Computed values

| formula | space group | case | functional | E<sub>vac</sub> − E<sub>CBM</sub> [eV] | expt. |
|---|---|---|---|---|---|
| AgCl | P4<sub>2</sub>/mnm | (100)-oriented surface, 7.1 Å film | mTASK | 2.77 | AgCl (Fm-3m): electron affinity 3 eV |
| BaCaSn | - | (001)-cut slab, about 10 Å thick, with Mg for the outermost Ba | HISS | 2.88 | - |